According to r2SCAN+rVV10, RbW4S8 (P-1) has a magnetization M of 0.00 μB/atom.